Simulation summary

Compound & Symmetry & System & Functional & Result \\
\hline
Bi2CuO4 & P4/ncc & (110) surface, ending in half a plane of Bi over 2 O & r2SCAN & on-site magnetic moment μ of the outermost Cu atoms 0.61 μ_B \\
hexagonal perovskite Ba3Cr2WO9 & - & (11-20) surface, terminated by 2 O, with O beneath & r²SCAN+U & on-site magnetic moment μ of the outermost Cr atoms 2.24 μ_B \\